Within r2SCAN+rVV10, for its lowest face, CsCl-type RuSi in Pm-3m is found to have a γ_s of 2.01 J/m2 and a work function Φ of 5.05 eV.